Computed values

With DFT-PBEsol, we obtain for In<sub>4</sub>NP<sub>3</sub> (space group R3m) a ΔH<sub>f</sub> of -0.03 eV atom⁻¹. With PET-OMAD-S (machine-learned potential), we obtain for ordered ZnS<sub>0.25</sub>Se<sub>0.75</sub> (space group Cm) ((001) plane strained biaxially by -0.5%) a volume of 21.4 Å³ per atom. Calculations on MoNbSi<sub>4</sub> (space group C2/m) (6 GPa) with r²SCAN+D3(BJ) yield a volume of 13.4 Å³ per atom. With DFT-PBEsol, we obtain for Sr2LaTaO6 (space group R-3) an electron effective mass m* of 0.68 m0.